Simulation summary

Q: What does r2SCAN molecular dynamics give for one impact of a neutral 50 eV Ar atom on clean Si$_{0.5}$Ge$_{0.5}$(100) p(2x2) slab with tilted dimers (incidence angle 0° from the normal, aiming point displaced 0.1 Å from the centre of the widest gap between the outermost atoms, closest approach of the incident line 0.51 Å to Ge 2.9 Å down and 1.52 Å to Ge 4.3 Å down from the top, substrate temperature 0 K, depths taken below the uppermost host atom, with negative values above it) (remark: one trajectory, not a mean)?
A: The kinetic energy of the projectile at t = 0.8 fs is 50.03 eV, the kinetic energy of the projectile at t = 5 fs is 49.99 eV, the kinetic energy of the projectile at t = 9.2 fs is 49.70 eV, the kinetic energy of the projectile at t = 13.4 fs is 48.62 eV, the kinetic energy of the projectile at t = 17.7 fs is 45.38 eV and the kinetic energy of the projectile at t = 22.2 fs is 38.01 eV.

Task: estimate the r2SCAN molecular dynamics result for one impact of a neutral 25 eV Kr atom on half-monolayer O on Mo(110), (2×1) structure with O in threefold-coordinated hollow sites (along the normal, aimed 0.1 Å from the highest Mo atom, closest distance of the line 1.77 Å to O 1.1 Å above the top and 1.78 Å to O 1.1 Å above the top, with the slab at 0 K, depths taken from the host's highest atom, positive beneath, negative above) (remark: one trajectory, not a mean).
Answer: kinetic energy of the projectile at t = 63.2 fs 2.59 eV, kinetic energy of the projectile at t = 87.2 fs 2.98 eV, kinetic energy of the projectile at t = 111.2 fs 3.12 eV, kinetic energy of the projectile at t = 135.2 fs 3.09 eV, kinetic energy of the projectile at t = 183.2 fs 3.23 eV and kinetic energy of the projectile at t = 207.2 fs 3.24 eV

Task: estimate the r2SCAN molecular dynamics result for one impact of a neutral 25 eV Kr atom on reconstructed a-SiO$_2$ surface with F (target at 0 K, bombarded at normal incidence, line of incidence 0.56 Å from F (1.4 Å below the surface) and 0.92 Å from Si (2.3 Å below), depth zero at the highest host atom, negative on the vacuum side) (remark: the total energy wasn't well conserved; one trajectory, not a mean; a learned potential made the glass).
Answer: kinetic energy of the projectile at t = 78.2 fs 3.30 eV, kinetic energy of the projectile at t = 144.3 fs 0.08 eV, kinetic energy of the projectile at t = 257.7 fs 1.56 eV, kinetic energy of the projectile at t = 350.1 fs 1.81 eV and kinetic energy of the projectile at t = 410.1 fs 1.81 eV

Q: What does r2SCAN molecular dynamics give for one impact of a neutral 5 eV H atom on structurally reorganized variant of NH$_2$- and NH-bearing amorphous Si$_3$N$_4$ (normal incidence, aimed 0.1 Å from the highest Si atom, on a line passing 0.60 Å from H 0.7 Å above the top and 0.66 Å from N at the top, slab at 0 K, depth measured below the host's highest atom, negative above it) (remark: one trajectory, not a mean; a learned potential made the glass)?
A: The kinetic energy of the projectile at t = 12 fs is 1.96 eV, the kinetic energy of the projectile at t = 15.6 fs is 1.32 eV, the kinetic energy of the projectile at t = 67.9 fs is 0.94 eV, the kinetic energy of the projectile at t = 123.2 fs is 0.32 eV, the kinetic energy of the projectile at t = 165.7 fs is 0.89 eV and the kinetic energy of the projectile at t = 230 fs is 1.05 eV.

Task: estimate the r2SCAN molecular dynamics result for one impact of a neutral 15 eV He atom on bare W(100) (incident along the normal, on a line that passes 1.18 Å from W at the top and 1.37 Å from W 1.5 Å below the top, slab at 0 K, depths below the host's highest atom, negative above it) (remark: one trajectory, not a mean).
Answer: kinetic energy of the projectile at t = 614.8 fs 0.63 eV

Task: estimate the r2SCAN molecular dynamics result for one impact of a neutral 25 eV Ar atom on initially bare monoclinic HfO2(-111), after adding 10.7 HF per nm² (along the normal, aimed 0.1 Å from the highest Hf atom, closest distance of the line 1.08 Å to F 1.5 Å above the top and 1.79 Å to F 0.9 Å above the top, with the slab at 0 K, depths taken from the host's highest atom, positive beneath, negative above) (remark: the total energy wasn't well conserved; one trajectory, not a mean).
Answer: kinetic energy of the projectile at t = 1.2 fs 25.01 eV, kinetic energy of the projectile at t = 7.1 fs 24.90 eV, kinetic energy of the projectile at t = 13 fs 23.65 eV, kinetic energy of the projectile at t = 19.1 fs 18.23 eV, kinetic energy of the projectile at t = 27.3 fs 10.30 eV and kinetic energy of the projectile at t = 34.1 fs 2.05 eV